Computed values

elementary step MoBr* + H* → Mo* + HBr* on Mo3Si(110) with Si termination
functional: RPBE//rev-vdW-DF2
remark: only an estimate, as no saddle converged; the top lies below the separated reactants or products
activation barrier from reactants adsorbed at infinite separation: 1.79 eV

diffusion of the Si vacancy along the coincidence interface of C54 TiSi2(001) with Ti-terminated TiN(111), coincidence cell of 7:19 surface cells, in-plane misorientation 4.2°, TiN slab strained by -3.1% and -3.6%, a axis shortest and c axis longest
functional: RPBE
remark: the same calculation in r2SCAN missed its lab check; an idealized interface; the host has moments that may be an artifact; not relaxed in its magnetic state; the interface was relaxed in a higher electronic state
defect segregation energy with respect to bulk TiSi2 (negative = bound): -1.60 eV

gaseous SiF3Cl⁺, doublet, cation of: chlorotrifluorosilane
functional: ωB97X-D3(BJ)
central atom–ligand distance d(Si–F): 1.539 Å
Si–Cl distance: 2.241 Å
smallest Cl–Si–F bond angle: 97 degrees
θ_max(Cl–Si–F): 103 degrees
smallest angle between two Si–F bonds at the same Si atom: 116 degrees
largest fluorine–silicon–fluorine bond angle: 117 degrees

free-standing rutile (P42/mnm) TiO2(101) slab with 6 cation layers, ε_∥ = -2% (biaxial), no surface passivation
functional: r2SCAN+rVV10
remark: not checked against measurements; the k-mesh can miss a band edge
IP (average of both sides): 7.07 eV
EA (average of both surfaces): 4.62 eV
calculated VBM–CBM gap (counting any surface states): 2.44 eV

clean Cu(111) surface, full inhibitor layer of HCOOH (bound by HCOOH → CHO2* + ½ H2), lateral cell area 1.48 nm², 6.7 molecules per square nanometre
functional: optB88-vdW//r2SCAN+rVV10
remark: r2SCAN+rVV10 missed its lab check on layers' densities and losses
mean reaction energy per molecule: -0.61 eV
reaction energy of putting back the most weakly held molecule: -0.58 eV

a free-standing (011) film of 8 cation layers cut from monoclinic (P21/c) HfO2, bare
functional: r2SCAN+rVV10
remark: the same calculation in HSE06 missed its lab check; the k-mesh can miss a band edge
ionisation energy from the bulk band edge (mean of both faces): 6.36 eV

monoclinic ZrO2 (P21/c, monoclinic), point defect F(i), charge state -1
functional: r²SCAN
remark: such values missed their lab check, which had only other elements
initial-state Zr 3d BE shift vs. pristine bulk (one atom, 2.2 Å from defect center): -0.10 eV
initial-state Zr 3d BE shift vs. pristine bulk (one atom, 2.3 Å from defect center): -0.01 eV
initial-state Zr 3d BE shift vs. pristine bulk (one atom, 2.4 Å from defect center): 0.18 eV
initial-state Zr 3d core-level binding-energy shift relative to the perfect crystal (single atom 3.1 Å from the defect center, lower value of the 2 inequivalent sites at that distance): -0.15 eV
initial-state Zr 3d core-level shift (CLS, binding-energy scale) from pristine bulk for one atom in the shell 3.1 Å from the defect center, higher in value of the shell's 2 site classes: -0.08 eV
initial-state Zr 3d BE shift vs. pristine bulk (one atom, 3.3 Å from defect center): -0.20 eV

amorphous InGaZnO4 with a low mass density of 5.53 g cm⁻³, O atom (neighbours Ga at 1.80 Å (which has 4 O), Zn at 1.87 Å (4 O), Zn at 1.97 Å (4 O)), sample 1, generated by quenching, no defect introduced, smeared by 1 eV, energy axis anchored to the peak position measured for ZnO
functional: r2SCAN with a full core hole
remark: such values missed their lab check; a learned potential made the glass
O K-edge absorption onset at a cross section of 0.25 Mb: 532.15 eV
absorption-weighted mean photon energy ⟨E⟩ at the O K edge from 528 to 548 eV: 538.90 eV
oxygen K-edge absorption peak energy (1st of 2 peaks): 535.8 eV
O K-edge NEXAFS peak energy (2nd peak out of 2): 542.2 eV

reaction Ru(dmbd)(CO)3* → Ru(CO)3* + dmbd* on Ru(0001) precovered with 7.5 O per nm², 1.59 nm² cell, dmbd: 2,3-dimethylbutadiene
functional: harmonic transition-state theory on r2SCAN+rVV10//rev-vdW-DF2
remark: the same calculation in rev-vdW-DF2 missed its lab check on clean surfaces' barriers; an adsorbed state may be short-lived; a lower path may have been missed; only an estimate, as no saddle converged; may be too fast, as any rise to the separated fragments isn't counted
lg(k_fwd/s⁻¹) at 200 °C: -4.8
lg(k_fwd/s⁻¹) at 300 °C: -1.2
lg(k_fwd/s⁻¹) at 400 °C: 1.3

wurtzite AlN, H(i)–B(Al) complex, charge -1, Cs symmetry, local vibrational mode: the highest of 5, mainly a stretch of B-H
functional: r²SCAN
mode kinetic energy fraction on the defect H: 0.95
mode kinetic energy fraction on the defect B: 0.05
angle between the c axis and the displacement of the defect H atom: 71 degrees

diamond cubic Si, Na(i)–Pt(Si) complex, overall spin moment 0 μB when the defect charge is +1, 1 μB when it is 0
functional: HISS
remark: the spin is unsure; such values missed their lab check
classical (Franck-Condon) emission energy for radiative electron capture at charge +1: 0.60 eV
vertical optical transition energy for electron ionization at q = 0: 0.95 eV
vertical emission energy for radiative hole capture at charge state 0: 0.47 eV
Franck-Condon photoionization energy for hole release from charge +1: 0.82 eV

gas-phase dissociation MoO2Et⁺ → MoO2 + C2H5⁺
functional: ωB97M-V//ωB97X-D3(BJ)
remark: not checked against measurements
ΔE_diss(0 K): 2.83 eV